Relaxed structures from a DFT study of interstitial Au at the perfect screw dislocation in Si (Fd-3m)

They can include metastable forms and reference structures, such as a clean host or a free molecule. Learned potentials proposed many of the starting structures, and made any amorphous part.

The defect in the dipole's cell (AuSi576, charge +1), relaxed in r2SCAN:
577
Lattice="20.3435 -18.8596 1.9249 19.8426 18.8596 -1.9245 0 0 15.3992" pbc="T T T"
Si 28.895 9.803 -0.954
Si 13.279 8.996 -0.698
Si 26.663 9.056 -0.732
Si 13.274 6.634 -0.631
Si 24.416 13.004 -0.57
Si 17.762 5.878 -0.461
Si 24.442 5.917 -0.539
Si 19.981 6.682 -0.452
Si 19.976 9.038 -0.488
Si 15.506 9.779 -0.545
Si 22.198 9.841 -0.533
Si 15.51 12.135 -0.501
Si 22.194 12.199 -0.474
Si 17.73 12.936 -0.427
Si 17.787 3.524 -0.325
Si 17.714 15.29 -0.283
Si 19.924 16.105 -0.271
Si 13.564 -0.451 0.048
Si 15.727 0.367 -0.032
Si 39.069 0.388 0.029
Si 19.857 18.457 -0.021
Si 26.662 -0.452 0.077
Si 32.436 0.198 0.131
Si 5.603 0.445 0.088
Si 30.689 -1.429 0.296
Si 24.637 -3.539 0.371
Si 13.498 -2.812 0.359
Si 5.492 2.792 0.363
Si 34.498 3.427 0.423
Si 26.877 -2.758 0.504
Si 11.315 -3.705 0.646
Si 32.261 2.584 0.562
Si 7.722 3.523 0.608
Si 11.305 -6.026 0.721
Si 7.715 5.901 0.697
Si 29.146 -6.575 0.796
Si 30.022 6.633 0.84
Si 28.844 -0.104 0.854
Si 30.02 9.001 0.919
Si 9.926 9.055 0.947
Si 9.056 -6.695 1.048
Si 9.927 6.682 1.036
Si 31.347 -5.738 1.135
Si 27.8 3.497 1.128
Si 27.794 5.869 1.104
Si 12.155 9.822 1.166
Si 25.549 9.84 1.233
Si 12.2 2.685 1.346
Si 14.406 5.856 1.337
Si 25.548 12.206 1.304
Si 6.765 -2.666 1.385
Si 16.631 6.649 1.438
Si 23.325 6.699 1.397
Si 16.628 9.005 1.394
Si 23.321 9.058 1.373
Si 18.849 9.806 1.437
Si 14.397 12.917 1.419
Si 4.55 -3.491 1.51
Si 31.503 -3.335 1.501
Si 25.573 2.75 1.5
Si 14.419 3.496 1.486
Si 21.103 5.901 1.478
Si 18.845 12.161 1.49
Si 21.063 12.966 1.476
Si 10.281 -0.55 1.605
Si 18.909 2.735 1.632
Si 21.122 3.544 1.605
Si 21.039 15.32 1.625
Si 33.739 -2.764 1.677
Si 16.771 -0.43 1.949
Si 23.323 -0.399 1.92
Si 2.204 0.416 1.921
Si 12.399 0.358 1.88
Si 18.978 0.385 1.895
Si 25.492 0.407 1.88
Si 33.665 -0.428 1.998
Si 6.678 -0.338 2.035
Si 35.834 0.393 2.005
Si 19.164 -16.12 2.196
Si 21.376 -15.305 2.211
Si 21.27 -3.55 2.193
Si 16.82 -2.785 2.18
Si 23.485 -2.74 2.231
Si 21.353 -12.95 2.337
Si 19.078 -6.709 2.334
Si 21.297 -5.903 2.339
Si 14.61 -3.594 2.289
Si 35.686 2.727 2.296
Si 4.366 3.576 2.29
Si 16.874 -12.239 2.384
Si 23.571 -12.145 2.408
Si 16.867 -9.876 2.427
Si 23.567 -9.787 2.436
Si 19.09 -9.067 2.381
Si 14.624 -5.95 2.42
Si 14.647 -13.056 2.478
Si 25.79 -6.624 2.504
Si 10.151 -2.775 2.513
Si 12.411 -9.107 2.625
Si 25.789 -8.978 2.57
Si 12.411 -6.755 2.632
Si 28.079 -3.495 2.58
Si 31.155 3.468 2.592
Si 28.031 -5.857 2.696
Si 8.814 2.875 2.654
Si 31.153 5.836 2.707
Si 8.711 0.567 2.934
Si 28.895 9.809 2.895
Si 7.935 -5.873 3.038
Si 11.057 5.866 3.031
Si 32.5 -6.665 3.073
Si 28.759 0.567 3.131
Si 28.903 2.876 3.078
Si 26.681 6.652 3.097
Si 13.275 9.02 3.143
Si 26.674 9.026 3.112
Si 7.946 -3.502 3.16
Si 11.06 3.496 3.177
Si 13.28 6.654 3.215
Si 24.445 5.913 3.311
Si 15.508 9.779 3.307
Si 22.194 9.834 3.313
Si 24.412 12.994 3.269
Si 30.263 -2.761 3.371
Si 24.46 3.559 3.428
Si 17.753 5.871 3.385
Si 19.974 6.676 3.392
Si 19.971 9.032 3.359
Si 15.508 12.131 3.353
Si 22.191 12.192 3.373
Si 17.729 12.937 3.427
Si 3.403 -2.721 3.494
Si 15.555 2.706 3.469
Si 22.242 2.759 3.545
Si 17.773 3.515 3.518
Si 34.807 -3.601 3.562
Si 36.994 -2.779 3.614
Si 17.738 15.29 3.593
Si 19.938 16.107 3.597
Si 3.245 -0.38 3.837
Si 20.08 -0.407 3.85
Si 26.693 -0.357 3.805
Si 15.594 0.361 3.823
Si 22.266 0.411 3.822
Si 13.371 -0.458 3.927
Si 36.949 -0.43 3.872
Si 5.409 0.436 3.907
Si 39.135 0.391 3.885
Si 19.863 18.456 3.877
Si 32.534 0.36 3.96
Si 22.5 -16.093 4.111
Si 17.939 -3.574 4.117
Si 20.15 -2.759 4.087
Si 18.054 -15.328 4.157
Si 24.623 -3.5 4.221
Si 13.48 -2.804 4.205
Si 5.476 2.795 4.215
Si 18.02 -12.979 4.287
Si 24.691 -12.93 4.336
Si 20.238 -12.175 4.272
Si 20.222 -9.821 4.308
Si 22.443 -9.018 4.346
Si 15.747 -6.733 4.332
Si 22.429 -6.662 4.289
Si 17.963 -5.929 4.252
Si 26.845 -2.685 4.343
Si 30.418 -0.553 4.298
Si 34.538 3.492 4.278
Si 13.54 -12.254 4.446
Si 15.754 -9.091 4.367
Si 24.65 -5.857 4.382
Si 32.318 2.686 4.424
Si 26.912 -12.147 4.503
Si 13.537 -9.899 4.505
Si 26.911 -9.793 4.512
Si 11.252 -3.533 4.458
Si 7.659 3.687 4.496
Si 11.262 -5.91 4.555
Si 7.67 6.005 4.566
Si 29.151 -6.688 4.681
Si 30.019 6.645 4.693
Si 29.141 -9.043 4.756
Si 9.931 9.024 4.813
Si 30.02 9.008 4.766
Si 9.049 -6.682 4.902
Si 9.922 6.668 4.89
Si 31.404 -6.029 5.022
Si 27.793 5.899 5.018
Si 27.787 3.54 5.1
Si 12.165 9.759 5.061
Si 25.541 9.844 5.065
Si 25.538 12.205 5.147
Si 31.443 -3.721 5.159
Si 6.775 -2.698 5.207
Si 12.21 2.657 5.224
Si 14.402 5.85 5.187
Si 23.317 6.702 5.241
Si 16.628 8.999 5.247
Si 23.317 9.058 5.218
Si 14.427 3.483 5.341
Si 21.096 5.905 5.323
Si 16.63 6.641 5.29
Si 18.851 9.802 5.288
Si 18.848 12.158 5.341
Si 14.39 12.906 5.274
Si 21.069 12.967 5.326
Si 4.556 -3.508 5.35
Si 33.622 -2.813 5.447
Si 25.563 2.789 5.372
Si 21.112 3.551 5.446
Si 8.69 0.535 5.456
Si 18.898 2.738 5.474
Si 21.057 15.323 5.482
Si 6.573 -0.373 5.741
Si 18.948 0.386 5.72
Si 25.604 0.449 5.7
Si 33.684 -0.457 5.79
Si 16.761 -0.432 5.751
Si 23.401 -0.378 5.765
Si 2.218 0.415 5.833
Si 35.849 0.361 5.827
Si 12.298 0.328 5.875
Si 19.18 -16.12 6.046
Si 21.267 -3.537 6.046
Si 16.806 -2.784 6.014
Si 21.389 -15.311 6.061
Si 14.601 -3.597 6.129
Si 23.481 -2.722 6.086
Si 35.688 2.702 6.136
Si 4.364 3.574 6.148
Si 21.359 -12.956 6.187
Si 16.89 -12.212 6.235
Si 19.097 -9.053 6.233
Si 19.081 -6.698 6.187
Si 21.299 -5.891 6.19
Si 14.669 -13.013 6.338
Si 23.577 -12.155 6.259
Si 16.876 -9.856 6.28
Si 23.563 -9.8 6.285
Si 25.776 -6.659 6.343
Si 14.624 -5.952 6.259
Si 12.406 -9.096 6.448
Si 25.789 -9.019 6.413
Si 12.404 -6.738 6.433
Si 27.996 -3.516 6.38
Si 8.821 2.758 6.364
Si 31.13 3.476 6.447
Si 28.002 -5.878 6.526
Si 10.163 -2.885 6.506
Si 31.139 5.845 6.559
Si 28.892 9.811 6.745
Si 10.266 -0.578 6.782
Si 30.393 -0.6 6.75
Si 7.92 -5.872 6.894
Si 30.24 -2.907 6.931
Si 11.042 5.851 6.883
Si 26.644 6.733 6.943
Si 32.52 -6.758 6.995
Si 7.918 -3.504 7.039
Si 28.904 2.762 7.018
Si 11.029 3.483 7.005
Si 13.283 8.975 7.018
Si 26.655 9.077 6.961
Si 13.277 6.619 7.078
Si 24.419 12.999 7.122
Si 17.762 5.877 7.239
Si 24.43 5.934 7.161
Si 19.983 6.68 7.247
Si 19.977 9.036 7.212
Si 15.506 9.772 7.159
Si 22.2 9.837 7.165
Si 15.505 12.128 7.204
Si 22.196 12.195 7.225
Si 3.426 -2.722 7.343
Si 15.575 2.715 7.329
Si 24.429 3.583 7.283
Si 17.725 12.932 7.277
Si 34.735 -3.601 7.358
Si 22.219 2.771 7.391
Si 17.788 3.524 7.375
Si 17.707 15.286 7.427
Si 19.918 16.103 7.437
Si 36.94 -2.786 7.45
Si 22.236 0.42 7.631
Si 3.382 -0.378 7.706
Si 13.566 -0.449 7.748
Si 20.042 -0.403 7.68
Si 26.622 -0.379 7.698
Si 36.881 -0.439 7.74
Si 32.411 0.311 7.66
Si 15.729 0.371 7.67
Si 39.07 0.383 7.746
Si 19.845 18.453 7.697
Si 5.604 0.441 7.795
Si 20.117 -2.755 7.924
Si 28.738 0.546 7.918
Si 22.498 -16.091 7.975
Si 18.053 -15.339 8.004
Si 17.914 -3.568 7.959
Si 18.018 -12.986 8.134
Si 20.235 -12.181 8.119
Si 22.421 -6.67 8.137
Si 17.953 -5.924 8.1
Si 24.607 -3.514 8.063
Si 13.5 -2.809 8.058
Si 5.489 2.787 8.067
Si 34.529 3.468 8.109
Si 24.691 -12.931 8.197
Si 20.219 -9.827 8.156
Si 15.749 -9.085 8.219
Si 22.438 -9.025 8.193
Si 15.737 -6.728 8.183
Si 24.641 -5.871 8.222
Si 26.825 -2.707 8.19
Si 32.31 2.645 8.231
Si 13.528 -12.233 8.297
Si 11.318 -3.703 8.345
Si 7.72 3.513 8.312
Si 26.905 -12.131 8.402
Si 13.522 -9.869 8.354
Si 26.904 -9.782 8.388
Si 11.306 -6.023 8.42
Si 7.711 5.888 8.402
Si 29.137 -6.681 8.516
Si 30.017 6.665 8.546
Si 29.139 -9.041 8.606
Si 30.023 9.024 8.621
Si 9.056 -6.69 8.746
Si 9.925 6.659 8.746
Si 9.923 9.024 8.663
Si 27.762 6.003 8.845
Si 31.364 -5.949 8.86
Si 31.382 -3.598 8.867
Si 27.742 3.683 8.887
Si 12.154 9.78 8.899
Si 25.544 9.857 8.932
Si 12.202 2.685 9.05
Si 14.407 5.855 9.049
Si 25.547 12.217 9.003
Si 6.77 -2.668 9.087
Si 16.633 6.648 9.141
Si 23.32 6.706 9.103
Si 16.629 9.004 9.099
Si 23.32 9.063 9.076
Si 18.851 9.804 9.139
Si 14.376 12.911 9.118
Si 4.556 -3.496 9.21
Si 25.552 2.804 9.202
Si 14.422 3.495 9.193
Si 21.101 5.904 9.182
Si 18.845 12.159 9.191
Si 21.064 12.964 9.176
Si 33.583 -2.818 9.269
Si 10.285 -0.548 9.305
Si 18.909 2.737 9.336
Si 21.12 3.548 9.311
Si 21.037 15.318 9.327
Si 25.448 0.452 9.518
Si 33.471 -0.479 9.604
Si 23.292 -0.378 9.599
Si 2.196 0.414 9.632
Si 12.402 0.359 9.583
Si 18.979 0.388 9.611
Si 16.772 -0.427 9.658
Si 6.683 -0.34 9.738
Si 35.695 0.348 9.668
Si 19.167 -16.124 9.9
Si 21.376 -15.308 9.915
Si 21.223 -3.548 9.876
Si 16.823 -2.782 9.882
Si 23.414 -2.724 9.894
Si 21.349 -12.954 10.039
Si 19.073 -6.706 10.032
Si 21.287 -5.9 10.034
Si 14.613 -3.589 9.99
Si 35.662 2.695 9.982
Si 4.363 3.575 9.993
Si 16.884 -12.224 10.081
Si 23.566 -12.152 10.109
Si 16.871 -9.866 10.127
Si 23.557 -9.796 10.135
Si 19.091 -9.062 10.08
Si 14.627 -5.945 10.12
Si 14.661 -13.029 10.173
Si 25.765 -6.64 10.192
Si 27.983 -3.518 10.213
Si 10.156 -2.774 10.214
Si 12.414 -9.093 10.326
Si 25.776 -8.992 10.267
Si 12.415 -6.744 10.332
Si 31.156 3.474 10.257
Si 27.998 -5.878 10.367
Si 28.727 0.568 10.393
Si 8.815 2.873 10.357
Si 31.155 5.841 10.396
Si 8.715 0.566 10.637
Si 28.898 9.822 10.602
Si 7.938 -5.871 10.739
Si 30.232 -2.855 10.712
Si 28.898 2.866 10.719
Si 11.059 5.862 10.741
Si 32.495 -6.724 10.824
Si 26.655 6.732 10.82
Si 26.662 9.083 10.831
Si 7.952 -3.501 10.862
Si 11.061 3.493 10.883
Si 13.28 6.654 10.933
Si 13.274 9.021 10.872
Si 24.441 5.928 11.022
Si 15.507 9.787 11.008
Si 22.195 9.835 11.017
Si 24.414 12.994 10.972
Si 24.456 3.57 11.143
Si 17.755 5.871 11.089
Si 19.976 6.677 11.097
Si 19.973 9.033 11.061
Si 15.502 12.142 11.051
Si 22.192 12.192 11.074
Si 17.723 12.942 11.124
Si 34.703 -3.598 11.199
Si 3.404 -2.724 11.195
Si 15.559 2.704 11.174
Si 17.776 3.515 11.224
Si 36.917 -2.787 11.291
Si 22.244 2.766 11.255
Si 17.698 15.297 11.271
Si 19.912 16.108 11.285
Si 26.72 -0.325 11.365
Si 3.25 -0.382 11.537
Si 15.598 0.361 11.531
Si 22.301 0.418 11.54
Si 30.287 -0.652 11.615
Si 13.374 -0.457 11.632
Si 20.105 -0.402 11.563
Si 36.845 -0.438 11.553
Si 32.425 0.306 11.647
Si 5.413 0.438 11.608
Si 39.063 0.38 11.578
Si 19.843 18.459 11.555
Si 22.497 -16.095 11.816
Si 17.942 -3.569 11.823
Si 20.152 -2.754 11.795
Si 18.036 -15.351 11.854
Si 24.525 -3.503 11.858
Si 13.486 -2.802 11.909
Si 26.697 -2.66 11.912
Si 5.478 2.799 11.917
Si 18.008 -12.995 11.985
Si 24.688 -12.93 12.038
Si 20.227 -12.185 11.973
Si 20.214 -9.829 12.008
Si 22.434 -9.024 12.045
Si 15.75 -6.729 12.033
Si 22.415 -6.668 11.985
Si 17.966 -5.925 11.953
Si 34.521 3.468 11.96
Si 13.541 -12.247 12.141
Si 15.756 -9.087 12.067
Si 24.631 -5.855 12.066
Si 32.3 2.656 12.086
Si 26.91 -12.145 12.204
Si 13.539 -9.893 12.205
Si 26.906 -9.79 12.21
Si 11.257 -3.528 12.161
Si 7.662 3.694 12.197
Si 11.266 -5.903 12.257
Si 7.673 6.015 12.266
Si 29.123 -6.677 12.36
Si 30.036 6.644 12.391
Si 29.134 -9.035 12.454
Si 30.029 9.009 12.467
Si 9.929 9.05 12.512
Si 9.054 -6.673 12.606
Si 31.384 -3.635 12.64
Si 9.923 6.687 12.591
Si 31.351 -5.967 12.721
Si 27.801 3.575 12.722
Si 27.802 5.93 12.693
Si 12.148 9.825 12.765
Si 25.537 9.859 12.788
Si 6.778 -2.698 12.906
Si 12.211 2.655 12.926
Si 14.406 5.845 12.893
Si 16.629 9.004 12.945
Si 23.316 9.061 12.926
Si 25.536 12.215 12.86
Si 14.429 3.48 13.044
Si 21.097 5.904 13.029
Si 16.631 6.645 12.991
Si 23.316 6.704 12.951
Si 18.852 9.806 12.987
Si 18.849 12.163 13.036
Si 14.388 12.925 12.974
Si 21.069 12.97 13.023
Si 4.558 -3.507 13.05
Si 33.57 -2.82 13.134
Si 25.599 2.788 13.067
Si 8.692 0.537 13.157
Si 18.904 2.736 13.18
Si 21.116 3.549 13.155
Si 21.048 15.327 13.168
Si 6.577 -0.372 13.44
Si 18.964 0.385 13.429
Si 25.751 0.444 13.379
Si 33.56 -0.486 13.511
Si 16.773 -0.433 13.456
Si 23.499 -0.37 13.471
Si 35.751 0.345 13.536
Si 2.207 0.417 13.52
Si 12.296 0.327 13.577
Si 19.161 -16.128 13.747
Si 16.816 -2.784 13.723
Si 29.877 -2.22 13.69
Si 21.377 -15.315 13.762
Si 14.608 -3.595 13.835
Si 21.282 -3.53 13.755
Si 23.503 -2.719 13.79
Au 29.325 0.387 13.788
Si 35.654 2.688 13.835
Si 4.367 3.585 13.845
Si 21.356 -12.957 13.887
Si 16.882 -12.222 13.933
Si 19.095 -9.055 13.933
Si 19.084 -6.697 13.888
Si 21.304 -5.889 13.892
Si 27.845 -3.398 13.891
Si 14.661 -13.03 14.029
Si 23.577 -12.146 13.959
Si 16.874 -9.862 13.979
Si 23.569 -9.787 13.984
Si 25.786 -6.616 14.032
Si 14.628 -5.95 13.962
Si 12.412 -9.093 14.149
Si 25.798 -8.987 14.107
Si 12.408 -6.735 14.135
Si 8.823 2.762 14.062
Si 31.185 3.467 14.116
Si 28.011 -5.781 14.182
Si 10.163 -2.884 14.207
Si 31.164 5.841 14.259
Si 10.264 -0.577 14.484
Si 28.989 2.693 14.528
Si 7.92 -5.869 14.598
Si 11.042 5.86 14.578
Si 26.661 6.702 14.645
Si 32.491 -6.662 14.699
Si 7.918 -3.502 14.74
Si 11.029 3.49 14.702
Si 3.421 -2.72 15.036
Si 15.576 2.71 15.029
Si 24.453 3.56 14.983
Si 34.707 -3.587 15.065
Si 36.924 -2.78 15.144
Si 22.238 2.761 15.093
Si 22.293 0.409 15.332
Si 3.38 -0.376 15.393
Si 20.081 -0.405 15.38
Si 36.878 -0.431 15.419
Si 20.145 -2.756 15.64
Si 22.498 -16.087 15.672
Si 18.029 -15.352 15.704
Si 17.933 -3.566 15.668
Si 18.007 -12.997 15.834
Si 20.227 -12.188 15.818
Si 22.423 -6.676 15.838
Si 17.959 -5.922 15.803
Si 24.7 -12.916 15.895
Si 20.216 -9.833 15.855
Si 15.753 -9.085 15.919
Si 22.437 -9.029 15.893
Si 15.742 -6.728 15.884
Si 24.648 -5.884 15.929
Si 13.542 -12.235 15.995
Si 26.915 -12.102 16.098
Si 13.529 -9.871 16.053
Si 26.92 -9.743 16.083
Si 29.153 -8.965 16.292
